Calculated properties

crystal & symmetry & system & theory & remark & result \\
\hline
ordered Ga$_{0.5}$Al$_{0.5}$Sb & No. 115 & point defect Mn$_{Al}$, alloy with ordered site occupancies & DD-RSH-CAM & spin-orbit coupling matters here, and is left out; may be too deep; less sure for a partly filled d or f shell; this method missed its lab check & acceptor ionization energy (−1/0) 0.15 eV; (−1/0) acceptor level below the conduction band 1.01 eV \\
Hf$_{0.5}$Zr$_{0.5}$O$_2$:Ba (Pca2₁, 3.12% cation-site substitution, 1.56% of O sites vacant for charge balance) & - & ε$_{xx}$ = ε$_{yy}$ = -1% referred to the polar phase's (001) plane, this phase's own lowest-energy orientation, one SQS realization, Zr$_{16}$Hf$_{15}$BaO$_{63}$ & GGA-PBEsol & not checked against measurements & energy above the polar Pca2_1 film 0.0 meV per formula unit \\
isolated In adatom on Ta(100) & - & - & RPBE & the same calculation in r2SCAN+rVV10 missed its lab check on metal adatoms & ΔE$_{ads}$ from the free atom (negative = exothermic) -2.581 eV \\
a-InGaZnO$_4$ (cooling rate 3 K/ps) & - & O atom (bonded to 1 In, 1 Ga and 1 Zn; 3.62 Å from the defect) at interstitial H (charge +1; as a hydroxyl; nearest metals Ga at 2.4 Å, Zn at 2.5 Å, In at 2.9 Å, Zn at 3.0 Å and Ga at 3.3 Å) & LAK on r2SCAN geometries & such values missed their lab check; a learned potential made the glass & ¹⁷O QCC (C_Q) 5.51 MHz \\
monoclinic hafnium oxide & - & (W$_{Hf}$–Al$_{Hf}$) defect complex, charge 0, spin 1/2, about C1 symmetry, nucleus: Al with 6 O at 1.85 to 2.18 Å, part of the defect, 3.8 Å from the atom with the most spin & HSE & the isotropic part lacks core polarization & smallest-magnitude principal value of the ²⁷Al hyperfine tensor 1.28 MHz; intermediate-magnitude principal value of the ²⁷Al hyperfine tensor 1.34 MHz; largest-magnitude principal component of A(²⁷Al) 2.72 MHz \\
adsorbed Si$_2$H$_6$ on Si-terminated TaSi$_2$(10$\bar{1}$2) carrying 15.7 pre-adsorbed F per nm² & - & in-plane cell area 1.53 nm² & rev-vdW-DF2 & the surface itself rearranges; the layer rearranges into a lower form than its reference; it may split as it lands; the layer has a lower arrangement that the search missed; the search may have missed a lower arrangement of the layer; may include a further rebuilding of the surface & nearest surface Si distance from adsorbate H 1.90 Å; length of the longest Si-H bond within the adsorbed species 1.57 Å; silicon–silicon bond length in the adsorbate 2.35 Å \\
a 4-atom Pd cluster on Al(111) & - & lowest form found, unreacted with the surface & RPBE & the same calculation in r2SCAN+rVV10 missed its lab check; a larger cell may hold a lower, longer shape; rests on an intact structure that is metastable against reacting with the surface; this method wrongly makes the bulk metal magnetic & formation energy per atom relative to the bulk metal -0.69 eV \\
the reaction Hf(NH2)Br3* → Hf(NH)Br3* + H* on Hf/N-terminated HfN(100) & - & - & optB88-vdW//rev-vdW-DF2 & the same calculation in rev-vdW-DF2 missed its lab check & activation barrier relative to the adsorbed reactant 1.36 eV \\
amorphous Ga$_2$O$_3$ & - & Ga atom (bonded to 5 O at 1.86 to 2.13 Å), quenched, defect-free, sample ID 7 & r²SCAN & such values missed their lab check; a learned potential made the glass & ⁷¹Ga QCC (C_Q) 11.7 MHz; asymmetry η$_Q$ of the quadrupole coupling tensor 0.60 \\
anatase TiO2 with 1 Mg for Ti and 2 Sb for Ti in 16 formula units & - & lowest arrangement found, stress-free, space group C2 & r2SCAN+rVV10 & not checked against measurements & average bond length at the Sb sites 1.964 Å; shortest Sb–X bond (X = any bonded atom) 1.932 Å; effective coordination number of Sb 6; max. Sb displacement from ideal site 0.02 Å; average bond length at the Ti sites 1.946 Å; shortest Ti–X bond (X = any bonded atom) 1.852 Å \\
gaseous CHF2CF2CHF2 & - & name: 1,1,2,2,3,3-hexafluoropropane & binary-encounter-Bethe (BEB) theory on G0W0 levels//ωB97X-D3(BJ) & not checked against measurements & electron impact energy at maximum σ$_{ion}$ 114 eV \\
Al(CH$_3$)$_3$* → Al(CH$_3$)$_2$* + CH$_3$* on Al/Rh-terminated RhAl(110) with 15.8 Rh/nm² preadsorbed & - & in-plane cell area 1.01 nm² & harmonic transition-state theory on r2SCAN+rVV10//rev-vdW-DF2 & the same calculation in rev-vdW-DF2 missed its lab check on clean surfaces' barriers; only an estimate, as no saddle converged; further bonds break past the saddle & log10 of the reactive sticking coefficient at 300 °C 0.0 \\
amorphous In-Ga mixed oxide with a molar In-to-Ga ratio of 1:2 & - & O atom (bonded to 2 In and 1 Ga; 2.83 Å from the defect) at an O vacancy (charge 0; the missing O was bonded to 3 Ga; nearest metals Ga at 1.5 Å, Ga at 1.6 Å, Ga at 2.6 Å, In at 3.1 Å and Ga at 3.4 Å) & r²SCAN & not checked against measurements; a learned potential made the glass; with the core hole its sign may differ & O 1s binding energy shift in the initial-state approximation, relative to the O mean in the pristine film -0.58 eV; change in the atom's initial-state O 1s binding energy on introducing the defect 0.00 eV \\
H-free amorphous silicon oxycarbide with 9 at.% C (Si$_{42}$C$_{10}$O$_{64}$ model) & - & reaction Si-O + HBr → Si-Br + H-O of one molecule with one Si-O bond, one site picked for a low-lying product, d(Si–O) = 1.67 Å, ∠Si–O–Si = 133°, attacked Si bound to 4 O, leaving O to 2 Si & transition-state theory on r2SCAN+rVV10 & not checked against measurements; the glass is a bond-switching model; no tunnelling or back reaction & log₁₀ A (pre-exponential factor A in s⁻¹, with zero-point correction, 25 °C) 12.6; log₁₀ of the elementary-step rate constant in s⁻¹ once the molecule has reached the bond, at 400 °C 6.4; log₁₀ of the pseudo-first-order rate constant per bond in s⁻¹, in equilibrium with gas at 1 bar and 400 °C 2.9; log₁₀ A (pre-exponential factor A in s⁻¹, with zero-point correction, 400 °C) 12.4; log₁₀ of the elementary-step rate constant in s⁻¹ once the molecule has reached the bond, at 900 °C 8.9; log₁₀ of the pseudo-first-order rate constant per bond in s⁻¹, in equilibrium with gas at 1 bar and 900 °C 4.0 \\
amorphous In-Ga-Zn-O (In:Ga:Zn = 1:2:1) & - & O atom (bonded to 1 In, 1 Ga and 1 Zn at 1.81 to 2.25 Å), quenched, defect-free, sample ID 7 & HSE06 on r2SCAN geometries & such values missed their lab check; a learned potential made the glass & ¹⁷O QCC (C_Q) 5.99 MHz \\
grain-boundary diffusion of Si in the Σ9 (114)[1$\bar{1}$0] symmetric tilt boundary of bcc Mo & - & - & r²SCAN & this method missed its lab check; may depend on the cell's width & activation energy in the easiest direction minus the bulk value -2.04 eV; lowest grain-boundary diffusion activation energy relative to bulk, including the segregation energy -3.36 eV \\
amorphous In-Ga-Zn oxide (In:Ga:Zn = 1:3:2) & - & Ga atom (neighbours O at 1.82, 1.82, 1.84 and 1.93 Å; nearest metal Zn at 2.82 Å; 3.68 Å from the defect) at an O vacancy (charge +2; the missing O was bonded to 1 In, 1 Ga and 2 Zn; nearest metals Ga at 2.0 Å, Zn at 2.1 Å, Zn at 2.5 Å, In at 2.7 Å and Ga at 3.5 Å) & r²SCAN & such values missed their lab check; a learned potential made the glass; includes a lasting rearrangement of the glass; the sign means little, as η is near 1 & ⁷¹Ga QCC (C_Q) 13.1 MHz; asymmetry η$_Q$ of the quadrupole coupling tensor 0.93 \\
zinc-blende gallium arsenide & - & (S$_{As}$–As$_{Ga}$) defect complex, ground-state configuration in each charge state & r²SCAN & - & relaxation volume in charge state +1 with the Fermi level at the valence band maximum 5.9 Å^3; relaxation volume in charge state +1 with the Fermi level at the conduction band minimum 23.7 Å^3; slope of defect formation energy vs. (001) biaxial tensile strain, charge state +1, Fermi level at VBM -31 meV/%; strain derivative of the defect formation energy for uniaxial stress along [110] (tensile strain positive), charge state +1, E$_F$ at the VBM, minimum over defect orientations -66 meV/%; max. dE_f/dε over orientations (uniaxial stress ∥ [110], tensile ε > 0, q = +1, E$_F$ = E$_{VBM}$) 36 meV/% \\
gaseous Sc(NH2)(OEt)2⁺ & - & doublet, cation of: amidodiethoxoscandium & ωB97X-D3(BJ) & - & Hirshfeld charge on Sc 0.94 e; amido ligand charge (Hirshfeld) 0.33 e; Hirshfeld charge on one –OCH2CH3 ligand -0.13 e; Hirshfeld spin population on the Sc atom 0.04; Hirshfeld spin density on the amido ligand 0.95; Hirshfeld spin population on each ethoxo ligand 0 \\
Q³ α-cristobalite SiO$_2$(101) surface (4.9 SiOH nm⁻²) & - & band of the Si-O stretch of O bonded to Hf and Si (mixed with the Hf-O stretch of O bonded to Hf and Si; one mode per cell) at the reacting site before the step Hf-O-H* + TiCl4 → Hf-O-TiCl3* + HCl (earlier: HfCl4 binds at O-H and loses Cl as HCl, then H2O replaces the grafted group's Cl with OH, releasing HCl (three times)), in-plane cell area of 1.6 nm² & rev-vdW-DF2 & such values missed their lab check in r2SCAN+rVV10 & band position (harmonic approximation) 1021 1/cm \\
rhombohedral perovskite lanthanum aluminate & - & point defect Ag$_{Al}$ & r²SCAN & - & shortest Ag–O separation, defect charge +2 1.97 Å; off-centre displacement of the Ag atom at charge +2 0.00 Å; shortest Ag–O separation, defect charge +1 1.98 Å; off-centre displacement of the Ag atom at charge +1 0.00 Å; shortest Ag–O separation, defect charge 0 2.06 Å; off-centre displacement of the Ag atom at charge 0 0.00 Å \\
Rh & Fm-3m & free-standing 1.21 nm thick (110) film, 9 atomic layers, with 9.8 N atoms/nm² adsorbed in an ordered layer on the top face & RPBE on rescaled r2SCAN geometries & this method missed its lab check on elements' work functions & WF (avg. of top and bottom faces) 4.70 eV \\
Sb$_2$Te$_3$ (antimony telluride) & - & struck Te lattice atom, tetradymite structure, recoil atom with 6 Sb bonds, 140-atom supercell at 0 K, r2SCAN+rVV10 equilibrium lattice, kicked along [0.07 -1 0.93 0.13], 47° off the nearest bond, line of flight 1.9 Å from the Te atom 4.0 Å ahead, one trajectory, recoil energy 13.1 eV & HSE06 on r2SCAN geometries & not checked against measurements & stored energy of the relaxed damage 3.74 eV \\
Sn substituting for Ni at the coincidence interface of NiAl(110) with O-terminated α-quartz SiO2(0001) & - & one solute atom per 1.74 nm², matched at 15:8 surface cells, rotated by 30°, SiO2 strained by 2.9% and 0.8% & GGA-PBEsol & not checked against measurements; an idealized interface, with no sites tried inside the SiO2; the partner has distorted & segregation energy at the most stable site, relative to a substitutional site in bulk NiAl (negative = favorable segregation) -4.16 eV \\